TiW₇ (P-4m2, No. 115), Cr_W center (site 2 of 3), 1 in 28 | DFT-HSE06 | DOS within ~0.4 eV of EF 0.535 states/eV per atom
Y₂AuZn₅ (P2₁/m, No. 11) | DFT-HSE06 | DOS within ~0.4 eV of EF 0.452 states/eV per atom
BaLaCo₂O₅ (P4/mmm, No. 123) | DFT-HSE06 | DOS within ~0.4 eV of EF 0.056 states/eV per atom | spin polarization around the Fermi energy 7.88 % | largest local spin magnetic moment μ_spin 2.841 μB
CaZn₂Al₂ (I4/mmm, No. 139) | DFT-HSE06 | DOS within ~0.4 eV of EF 0.292 states/eV per atom | GH 32.98 GPa | Young's modulus (Voigt–Reuss–Hill average) 84.16 GPa | Poisson's ratio (Hill) 0.276 | vL (polycrystal) 5.277 km s⁻¹ | polycrystalline shear wave velocity 2.936 km s⁻¹
Ca₂Au₃Bi (P6/mmm, No. 191), Mg_Ca center (next to 8 Au, 4 Bi and 2 Ca), 8.33% Mg | mBEEF (remark: doubtful) | DOS within ~0.4 eV of EF 0.310 states/eV per atom
GdTi₇C₈ (Fmmm, No. 69), close pair | DFT-PBEsol | DOS within ~0.4 eV of EF 0.212 states/eV per atom | spin polarization around the Fermi energy 1.28 % | net spin magnetization integrated over the cell 13.56 μB | largest local spin magnetic moment μ_spin 6.740 μB | pair interaction energy (negative = attractive) -0.412 eV
Ag₂CuSnSe₄ (I-42m, No. 121), Cu_Ag⁰ center, 32-atom cell | DFT-PBEsol | DOS within ~0.4 eV of EF 0.470 states/eV per atom
In₂S (R-3m, No. 166) | DFT-HSE06 | DOS within ~0.4 eV of EF 0.287 states/eV per atom
La₆CO₅ (C2/m, No. 12) | TM | DOS within ~0.4 eV of EF 0.368 states/eV per atom
LaAg₂Al₂ (P4/nmm, No. 129), V_Ag⁰ center (5-fold site), 40-atom cell | HSE12s | DOS within ~0.4 eV of EF 0.502 states/eV per atom
TiNbCo₄Ag₂ (P-4m2, No. 115) | DFT-r2SCAN (remark: doubtful) | DOS within ~0.4 eV of EF 0.661 states/eV per atom | spin polarization around the Fermi energy -21.33 % | largest local spin magnetic moment μ_spin 1.298 μB
MgLa₂Zn₄In₃ (C222, No. 21), Ag_In center (4-fold site), 1 in 9 | r2SCAN+SOC | DOS within ~0.4 eV of EF 0.432 states/eV per atom
Sc2Zr3C4 (C2/m) | vdW-DF3-opt2 | DOS within ~0.4 eV of EF 0.400 states/eV per atom
GeSiC₃ (Cm, No. 8) | DFT (LDA) | DOS within ~0.4 eV of EF 0.133 states/eV per atom
Ba₂Au₆ZnGa (R-3m, No. 166), Al_Ga center, 1 in 4 | HSE12s | DOS within ~0.4 eV of EF 0.376 states/eV per atom
YSc₂InN (P4/mmm, No. 123) | DFT-PBEsol | DOS within ~0.4 eV of EF 0.464 states/eV per atom
NbW₃S₆Se₂ (Imm2, No. 44), Mo_W center (next to 6 S), 1 in 6 | TPSS | DOS within ~0.4 eV of EF 0.277 states/eV per atom
La2MnReIn10 (I4/mmm) | rMS-RPBEl | DOS within ~0.4 eV of EF 0.549 states/eV per atom | spin polarization around the Fermi energy -25.97 % | largest local spin magnetic moment μ_spin 3.388 μB
Au₅Ag (Amm2, No. 38) | DFT (LDA) (remark: doubtful) | DOS within ~0.4 eV of EF 0.300 states/eV per atom
Sn₅Ge₄Si₃ (Cm, No. 8), V_Ge⁰ center (next to 2 Ge and 2 Si), 36-atom cell | DFT-HSE06 | DOS within ~0.4 eV of EF 0.129 states/eV per atom
W₂TiMoS₈ (P3m1, No. 156) | rVV10 | DOS within ~0.4 eV of EF 0.161 states/eV per atom
Rh3In4 (R-3m), neutral In vacancy (7-fold site), 28-atom cell | DFT-r2SCAN | DOS within ~0.4 eV of EF 0.507 states/eV per atom
A15 Ta3Au (Pm-3n), Re substituting for Ta, 1 in 24 | DFT-PBEsol | DOS within ~0.4 eV of EF 1.065 states/eV per atom
InBPAs (Pmm2), neutral P-on-As antisite, 32-atom cell | DFT-PBEsol | DOS within ~0.4 eV of EF 0.136 states/eV per atom